First-principles data

DySI in R-3m | DFT (PBE) | theoretical density: 5.15 g/cm^3 | E_hull (compound itself excluded from the hull): 28 meV atom⁻¹ [experiment: DySI (hexagonal): density = 5.23 g/cm³ (X-ray density)]